{"formula": "β-Si₃N₄", "case": "complex formed by a Si-on-N antisite defect and a H interstitial, charge +1, spin 1/2, on the N site with 3 Si at a mean 1.74 Å, about Cs symmetry, nucleus: Si with 4 N at 1.70 to 1.83 Å, 4.62 Å from the atom with the most spin", "xc": "PBEsol on HSE06 geometries", "remark": "this charge is never the stable one; the isotropic part lacks core polarization", "isotropic hyperfine interaction with the ²⁹Si nucleus [MHz]": -22.9, "A_dip(²⁹Si) (A∥ = A_iso + 2A_dip) [MHz]": -1.63}
{"formula": "diamond cubic Si", "sg": "Fd-3m", "case": "Au on Si's site next to interstitial H, charge -1, spin 1/2, about C1 symmetry, nucleus: Si with 4 Si at 2.36 to 2.37 Å, 7.72 Å from the atom with the most spin", "xc": "hybrid DFT (HSE06)", "remark": "the isotropic part lacks core polarization", "isotropic hyperfine interaction with the ²⁹Si nucleus [MHz]": -25.4, "A_dip(²⁹Si) (A∥ = A_iso + 2A_dip) [MHz]": -4.16}
{"formula": "alpha-quartz SiO₂", "sg": "P3₂21, #154", "case": "complex formed by P incorporated on the Si sublattice and an O interstitial, charge 0, spin 1/2, about C2 symmetry, nucleus: Si with 4 O at 1.61 to 1.62 Å, 3.26 Å from the atom with the most spin, mean of 2 alike", "xc": "DD-PBE0 on HSE06 geometries", "remark": "the isotropic part lacks core polarization", "isotropic hyperfine interaction with the ²⁹Si nucleus [MHz]": -0.01, "A_dip(²⁹Si) (A∥ = A_iso + 2A_dip) [MHz]": -0.38}
{"formula": "zinc-blende SiGe", "sg": "F-43m, #216", "case": "complex formed by a vacancy on the Si sublattice and a H interstitial, an ordered alloy, charge -1, spin 1, about C3v symmetry, nucleus: Si with 4 Ge at 2.40 to 2.41 Å, 6.19 Å from the atom with the most spin, mean of 6 alike", "xc": "PBEsol on HSE06 geometries", "remark": "the isotropic part lacks core polarization", "isotropic hyperfine interaction with the ²⁹Si nucleus [MHz]": -5.25, "A_dip(²⁹Si) (A∥ = A_iso + 2A_dip) [MHz]": -1.07}
{"formula": "4H-SiC", "sg": "P6₃mc, #186", "case": "C interstitial, 4H polytype, charge 0, spin 1, about Cs symmetry, nucleus: Si with 4 C at 1.78 to 1.89 Å, 2.64 Å from the atom with the most spin", "xc": "DD-PBE0 on HSE06 geometries", "remark": "the isotropic part lacks core polarization", "isotropic hyperfine interaction with the ²⁹Si nucleus [MHz]": -53.3, "A_dip(²⁹Si) (A∥ = A_iso + 2A_dip) [MHz]": -4.82}
{"formula": "Si2N2O", "sg": "Cmc21", "case": "C on N's site next to C on N's site, charge +1, spin 1/2, about C1 symmetry, nucleus: Si with 1 O at 1.59 Å, 1 N at 1.70 Å and 2 C at 1.82 to 1.84 Å, 1.82 Å from the atom with the most spin", "xc": "r2SCAN on HSE06 geometries", "remark": "this charge is never the stable one; the isotropic part lacks core polarization", "isotropic hyperfine interaction with the ²⁹Si nucleus [MHz]": 16.1, "A_dip(²⁹Si) (A∥ = A_iso + 2A_dip) [MHz]": -1.57}